potassium substituting for lead at the 180-degree domain wall on (100) in tetragonal PbTiO3, under SrTiO3 epitaxial constraint on a and b, charge state -1, defect at (0, 0, 0) in paraelectric-cell coordinates, wall area per defect 65 Å²
functional: r²SCAN+rVV10
shortest bond of K (at its best place at the wall): 2.77 Å
Bader charge of K (at its best place at the wall): 0.83 e
shortest bond of K (in its preferred domain): 2.76 Å
Bader charge of K (in its preferred domain): 0.83 e